Computed values

Hf4CO in I4_1md by GGA-PBEsol → N(E) within ~0.4 eV of EF 0.418 states/eV per atom
Zr2PdAuGa2 in P-3m1, P-3m1-ordered, unlike-pair fraction 25% by vdW-DF-cx → N(E) within ~0.4 eV of EF 0.551 states/eV per atom
Sn7Ge4Si in P3m1 by OFR2 → N(E) within ~0.4 eV of EF 0.109 states/eV per atom
IrCo2AgAl4 in C2/m, C2/m order by BEEF-vdW → N(E) within ~0.4 eV of EF 0.459 states/eV per atom
SnSiC4P8 in P-43m by r²SCAN → N(E) within ~0.4 eV of EF 0.561 states/eV per atom
ScCo2C in P6_222, 7.5 GPa by r²SCAN → N(E) within ~0.4 eV of EF 0.788 states/eV per atom
Ru5Rh in C2/m, (001) biaxial strain, ε = -1.2% by HSE → N(E) within ~0.4 eV of EF 0.684 states/eV per atom
Zr3RuZn2 in I4/mmm, I4/mmm-ordered, unlike-pair fraction 67% by AM05 → N(E) within ~0.4 eV of EF 0.641 states/eV per atom
AgAuGa2S8 in P-1 by OFR2 → N(E) within ~0.4 eV of EF 0.380 states/eV per atom
Cu3AsSe4 in Pmn2_1 by r²SCAN → N(E) within ~0.4 eV of EF 0.341 states/eV per atom
Ba2ScSnO6 in Fm-3m by r²SCAN → N(E) within ~0.4 eV of EF 0.719 states/eV per atom
K2NaYb3S6 in C2/m by HSE12 (remark: doubtful: a missing or small moment may come from starting with too little spin, or none) → N(E) within ~0.4 eV of EF 0.485 states/eV per atom